Tl3GaO4Cl4 (Fmm2); r²SCAN+D3(BJ); mass per unit volume 6.203 g/cm3; average nearest-neighbor distance 2.216 angstrom; lattice parameter a 7.222 angstrom; unit-cell parameter b 8.054 angstrom; c-axis length 16.36 angstrom; mean Tl–neighbor distance (6 nearest neighbors) 2.385 angstrom